langbeinite sulfate of potash magnesia
functional: HSE06 hybrid DFT
net spin moment: 0.00 μB per atom

(110) half-Heusler TaFeSb surface in F-43m, #216, NSP calculation
functional: r2SCAN meta-GGA
electron work function: 4.18 eV

Cu3GaS4 in I-42m, #121
functional: r2SCAN meta-GGA
V/N: 17.9 Å³ per atom

Ba2FeWO6 in I4/mmm, #139, temperature: 300, mass of: Ba, mass: 226.0
functional: Boltzmann equation in r²SCAN+U, with Ba's mass set to 226
remark: without scattering by spins
κ_lat,b(300 K) from r²SCAN+U BTE calculations with the mass of one atomic species changed: 3.99 W/(m K)
lattice thermal conductivity along the c axis at 300 K (BTE, r2SCAN+U, one element's mass altered): 4.63 W/(m K)